Computed values

Q: What does MACE-MPA-0 (machine-learned potential) give for the (1 1 0) surface of BiNbZr2 [P4/mmm, No. 123] (d_slab = 15.5 Å)?
A: The surface energy per unit area is 1.1 J m-2.